Within r²SCAN, a zirconium vacancy defect (VZr) in zircon (ZrSiO4) (charge -4, atom: O with 1 Si at 1.59 Å and 1 Zr at 2.06 Å, 2.2 Å from the defect) is found to have a ground-state q_Bader(O) of -1.44 e and a Δq_Bader(O) relative to the pristine bulk of 0.04 e.
SiI* on Si-terminated t-MoSi2(112) was studied in rev-vdW-DF2 (remark: this method missed its lab check; the surface itself rearranges; some starts fell apart, so it may be short-lived), where its formation energy w.r.t. SiH4(g) + HI(g) + H2(g) equals -1.22 eV.
An O atom (bonded to 1 In, 1 Ga and 2 Zn; 3.20 Å from the defect) at an O vacancy (charge +2; the missing O was bonded to 3 In and 1 Ga; nearest metals In at 2.4 Å, In at 2.6 Å, Ga at 2.7 Å, In at 3.0 Å and Zn at 3.6 Å) in low-density a-InGaZnO4 (ρ = 4.75 g/cm³) was studied in LAK on r2SCAN geometries (remark: such values missed their lab check; a learned potential made the glass; the structure isn't a minimum in HSE06; includes a lasting rearrangement of the glass), where its ¹⁷O NMR quadrupolar coupling parameter C_Q equals 2.19 MHz.
Hf-doped InGaZnO4 (R3m, 25% of Zn sites substituted, 3.1×10²¹ cm⁻³) (crystal with Ga and Zn in separate layers, periodic array of neutral dopants, at the undoped r2SCAN lattice, site symmetry 3m) was studied in r²SCAN (remark: not checked against measurements), where its ⟨d_NN⟩ around Hf equals 2.028 Å, its d_min(Hf–NN) equals 1.962 Å, its longest Hf nearest-neighbor bond length equals 2.283 Å, its Hf off-centering distance equals 0.06 Å and its average distance from the original host atom to its nearest neighbors before substitution equals 1.987 Å.
body-centred cubic tungsten (110) surface carrying one hydrogen adatom per surface cell (slab cell with in-plane area A = 114 Å^2) was studied in r²SCAN, where its mean W-H bond length between added atoms and substrate equals 2.00 Å.
A surface Hf atom (bonded to 6 O, and to Cl of the adsorbate; 1.4 Å below the adsorbate-free surface's top heavy atom) beside reacted HCl (split into Cl (on Hf) and H (on O)) on amorphous HfO2 with 6.7 OH groups/nm² (surface coverage 0.84 nm⁻²) was studied in r2SCAN+rVV10 (remark: one small patch, and a learned potential made the glass; other products may be lower), where its minimum bond distance r_min(Hf–O) equals 2.01 Å, its longest Hf–O bond length equals 2.28 Å and its substrate–adsorbate bond distance d(Hf–Cl) equals 2.53 Å.
Within GGA-PBEsol, tetragonal (P42/nmc) ZrO2 with Al on 12.5% of the cation sites and compensating vacancies on 3.12% of the O sites, with the dopants filling adjacent cation planes in turn, normal to the polar phase's a axis (unstrained Zr28Al4O62 supercell) (remark: not checked against measurements) is found to have a minimum pseudocubic lattice parameter of 5.044 Å, a length of the middle pseudocubic axis of 5.061 Å and a pseudocubic long-axis length of 5.160 Å.
Within HSE06, interstitial titanium (Ti_{i}) in ordered Hf0.5Zr0.5O2 (space group P2_1) (chemically ordered alloy) (remark: a lower state may be missing; less sure for a partly filled d or f shell; the host's gap may be too narrow; this method missed its lab check) is found to have a (3+/2+) triple donor level above the valence band of 3.43 eV, a (3+/2+) triple donor level below the conduction band of 2.31 eV, a (2+/+) double donor level above the valence band of 4.23 eV, a (2+/+) double donor level below the conduction band of 1.52 eV, a (+/0) donor level above the valence band of 4.52 eV and a (+/0) donor level below the conduction band of 1.23 eV.
gas-phase RuI homolysis to Ru and I was studied in PBE0-D3(BJ)//ωB97X-D3(BJ) (remark: not checked against measurements; includes a large, rough spin-orbit shift; an atom's spin-orbit lowering may be too small), where its BDE(0 K) equals 2.58 eV.
BMe3 adsorbed on Si(100)-(2×1), with one H on each dimer atom (not dissociated, surface concentration 0.85E14 cm-2) was studied in ωB97M-V//r2SCAN+rVV10 (remark: not checked against measurements), where its electronic adsorption energy ΔE_ads, exothermic negative equals -0.35 eV.
interstitial H near the interfaces of the Si(001)/SiO2/Hf0.5Zr0.5O2 stack (4.8 Å into the amorphous Hf0.5Zr0.5O2 from interface 2, the first interface of SiO2 with Hf0.5Zr0.5O2, bonded to 1 O at charge +1, bonded to 1 Hf + 2 Zr at charge -1) was studied in HSE06 (remark: one site in one model; one charge is only metastable; the H stays a proton, with its electrons on the stack's own atoms; this method missed its lab check; includes rebonding), where its mass-weighted atomic displacement on charge capture or emission, ΔQ (0/-1) equals 7.3 amu^½ Å.
Within HSE06 on r2SCAN geometries, an O atom (bonded to 2 Ga and 1 Zn; 2.99 Å from the defect) at an O vacancy holding one H (charge -1; as H on metal; the missing O was bonded to 1 Ga and 3 Zn; nearest metals Ga at 1.5 Å, Zn at 1.7 Å, Zn at 1.8 Å, Zn at 2.0 Å and Ga at 3.3 Å) in amorphous Ga-Zn oxide (Ga:Zn = 1:1) (remark: such values missed their lab check; a learned potential made the glass; metals trap two of the electrons, and in HSE06 such forms are almost never as stable as charge +1) is found to have a ¹⁷O NMR quadrupolar coupling parameter C_Q of 4.36 MHz.
polar orthorhombic (Pca2_1) HfO2, Sn on 6.25% of cation sites, uncompensated O vacancies on 3.12% of O sites (fully relaxed (zero stress), one Hf30Sn2O62 SQS realization, single ferroelectric domain, Voigt axes 1 ∥ long lattice vector and 3 ∥ P counted from fluorite) was studied in LDA (remark: not checked against measurements), where its elastic stiffness C11 equals 378 GPa, its elastic stiffness C22 equals 363 GPa, its elastic stiffness C33 equals 363 GPa, its elastic stiffness C23 equals 123 GPa, its elastic stiffness C13 equals 113 GPa and its elastic stiffness C12 equals 138 GPa.
Within RPBE//rev-vdW-DF2, SiH3N(CH3)2(a) → N(CH3)2(a) + SiH3(a) at the Si-terminated NiSi2(111) surface (remark: not checked against measurements) is found to have a Δ_rE for separately adsorbed species of -0.70 eV.
Within ωB97M-V/SMD//B3LYP-D4 with no outer waters, [Pd(CH3N5)(OH)(H2O)2]⁺ in aqueous solution (square planar, singlet, ligand bound by 1 ring N, protonated at ring N; ligand, in any protonation state: 5-aminotetrazolate) is found to have an IAO charge on Pd of 0.97 e, an intrinsic atomic orbital charge on the 5-aminotetrazolate ligand of 0.25 e, a mean IAO fragment charge per aquo ligand of 0.16 e, a net charge of the coordinated OH group in the intrinsic atomic orbital basis of -0.54 e and a net atomic charge of the most positive H from IAO population analysis of 0.447 e.
Within GGA-PBEsol, Si at the Σ9 (221)[1-10] symmetric tilt grain boundary in bcc Mo (1.12 solute atoms per nm²) (remark: the same calculation in r2SCAN missed its lab check) is found to have an impurity segregation energy at its preferred segregation site, relative to its preferred site in bulk molybdenum (negative if bound) of -1.24 eV.
a ferroelectric o-phase (Pca21) Hf0.5Zr0.5O2 (001) layer between two grounded N-terminated MoN (0001) contacts (8 cation planes in the ordered alloy film, lattice mismatch taken up by straining the NiAs-type MoN, sharp-interface monodomain model, polarization relative to the cubic fluorite parent) was studied in LDA on r2SCAN+rVV10 geometries (remark: not checked against measurements; the electrode is strained by up to 8.1%; an electrode reconstructed), where its electric field in the film perpendicular to the interfaces (positive in the polarisation direction) equals 1.9 MV/cm.
A germanium-for-nitrogen substitution (GeN) in GaN (total magnetic moment 1 μB for q = 0 and 0 μB for q = -1) was studied in HISS (remark: this method missed its lab check), where its (0/-) acceptor level above the valence band equals 2.18 eV and its (0/-) acceptor level below the conduction band equals 1.87 eV.
ZrO2 in the monoclinic P21/c phase, Ga substituting on 12.5% of cation sites and F on 6.25% of anion sites (fully relaxed Zr28Ga4O60F4 supercell, one special quasi-random structure) was studied in LDA, where its mean strain-clamped static permittivity, electronic plus ionic equals 18.7, its lowest principal static dielectric constant at constant strain equals 16.6, its intermediate principal clamped static permittivity ε^S equals 19.3 and its largest principal static ε_r at constant strain equals 20.1.
The reaction Si-F + HBr → Si-Br + HF of one molecule with one Si-F bond in FSG (SiOF) with 7 at.% F (modeled as Si36F8O68) (single representative bond, r = 1.58 Å, attacked Si: r(Si-F) = 1.58 Å, r(Si-O) = 1.60/1.62/1.62 Å, leaving F: bound to 1 Si) was studied in r2SCAN+rVV10 (remark: the glass is a bond-switching model), where its zero-point energy correction to the pre-reaction complex energy (relative to the free gas and the empty glass) equals 0.03 eV, its ZPE of the transition state minus that of the free gas and the empty glass equals 0.00 eV and its change in zero-point energy on reaction, from the free gas and the empty glass to the reacted glass and the free by-product equals 0.04 eV.
Within HISS, a Ge dangling bond with two Ge and one Si back-bond near the SiO2/Si0.25Ge0.75(001) interface, the Si0.25Ge0.75 relaxed (0.5 Å into the Si0.25Ge0.75 from interface 2, total charge +1, reaction: Ge-H + H in a bond of the channel → bare Ge + H2) (remark: one path at one site in one model; the same calculation in HSE06 missed its lab check) is found to have an E_a (forward) of 1.67 eV, an activation energy of the reverse reaction of 0.87 eV and a ΔE_rxn of 0.79 eV.
Within scalar-relativistic r2SCAN, an isolated pair of neutral Kr and Xe atoms (lowest electronic state found) is found to have an excitation energy from the lowest to the next electron configuration found at 0.45 Å of 0.88 eV, an excitation energy from the lowest to the next electron configuration found at 0.5 Å of 0.32 eV, an excitation energy from the lowest to the next electron configuration found at 0.6 Å of 0.74 eV, an excitation energy from the lowest to the next electron configuration found at 0.7 Å of 0.77 eV, an excitation energy from the lowest to the next electron configuration found at 0.8 Å of 0.72 eV and an excitation energy from the lowest to the next electron configuration found at 0.9 Å of 0.68 eV.
gaseous Ga(O2CH)3⁻ (doublet, rearranged, anion of: tris(formato)gallium) was studied in ωB97X-D3(BJ), where its shortest Ga–O distance equals 1.929 Å.
Within r2SCAN+rVV10//rev-vdW-DF2, an adlayer of Me-amd on Al/Rh-terminated RhAl(110) (1.77 nm² cell, Me-amd: N,N'-dimethylacetamidinate) (remark: not checked against measurements; a forced packing, past saturation) is found to have an adlayer formation energy per adsorbate at 4.5 nm⁻², from CH4(g), NH3(g) and H2(g) of 4.71 eV.
The reaction Ru(tmm)(CO)3 → C7H5O3Ru* + H* (by C-H scission; Ru(tmm)(CO)3 = tricarbonyl(trimethylenemethane)ruthenium) at a full inhibitor layer of acetylacetone (enol) (bound by Hacac → C5H7O2* + ½ H2; 2.7 per nm²), less one molecule per cell, on clean cobalt (0001) surface (1.47 nm² surface unit cell) was studied in optB88-vdW//r2SCAN+rVV10 (remark: not checked against measurements; no path to this product was searched; the inhibitors move aside, over an unknown barrier), where its ΔE_rxn (separated reactants → adsorbed products) equals -2.28 eV.
Within HSE06//r2SCAN+rVV10, the removal of one surface atom as GeBr4(g) on Ge(100) slab with Br surface coverage of 4.7 atoms per square nanometre, built from the bare p(2×2) surface with buckled dimers (surface unit cell of 1.28 nm²) (remark: not checked against measurements; an upper bound) is found to have an energy cost of removal at the easiest site found, with any ligands abstracted from the surface of 4.10 eV.
Ge-Ge bond cleavage by F⁻ in the germanium cluster model Ge(GeH3)3-GeH3 in water (direct mechanism with no adduct intermediate, 3 additional explicit waters, etchant concentration 1 mol/L) was studied in r2SCAN-D4/SMD//B3LYP-D4 (remark: this method missed its lab check; ωB97M-V's barriers for Ge and SiGe are far above those from measured etch rates), where its activation free energy at 25 °C (largest rise from the reactants or any earlier minimum) equals 160.7 kJ/mol and its log10 of the Eyring rate constant per bond (s⁻¹) at 25 °C and 1 M etchant equals -15.4.
Within DLPNO-CCSD(T)/CBS//B3LYP-D4 plus ωB97M-V/SMD solvation, the F⁻-assisted hydrolysis of the Si–Si bond in the silicon cluster model Si(SiH3)F2-SiH3 in aqueous solution (3 added explicit waters, c(etchant) = 1 mol/L, along the associative path) (remark: this method missed its lab check) is found to have a ΔG‡ at 25 °C (maximum rise in G from the reactants or any prior on- or off-path minimum) of 77.5 kJ/mol and a log10 of the Eyring rate constant per bond (s⁻¹) at 25 °C and 1 M etchant of -0.8.
one Ag atom on substrate-free monolayer 1H-WS2 with a W-centred vacancy including three of its first-shell S atoms (cut from the top face) (initial adsorption site, atom arriving from below) was studied in r2SCAN+rVV10, where its electrons lost by Ag according to Bader charge analysis equals 0.22 e, its Hirshfeld spin population of Ag, N↑ − N↓ equals 0.02 μB, its net spin magnetization equals 1 μB, its shortest Ag-S distance equals 2.67 Å and its shortest Ag-W distance equals 2.78 Å.
Within ωB97M-V//ωB97X-D3(BJ), gaseous Ru(O2CH)3⁻ (singlet, anion of: tris(formato)ruthenium) is found to have a triplet energy relative to the singlet (without ZPE) of 0.39 eV.
Within r2SCAN+rVV10, V- and N-doped o-Hf0.5Zr0.5O2 (Pca2₁), V on 12.5% of cation sites and N on 6.25% of anion sites (fully relaxed (zero stress), one Hf14Zr14V4O60N4 SQS realization, single ferroelectric domain, Voigt axes 1 ∥ long lattice vector and 3 ∥ P counted from fluorite) is found to have a clamped-ion piezoelectric coefficient e33 of 0.53 C m⁻², an internal-strain part of the piezoelectric stress constant e33 of -2.57 C m⁻² and a C33 at fixed internal atomic coordinates of 444 GPa.
An In atom (bonded to 6 O at 2.07 to 2.25 Å) in amorphous In-Ga-Zn oxide (In:Ga:Zn = 2:2:1) (defect-free, quenched sample 7) was studied in r2SCAN with semicore states (remark: such values missed their lab check, which had only other elements; a learned potential made the glass), where its C_Q(¹¹⁵In) equals -148 MHz.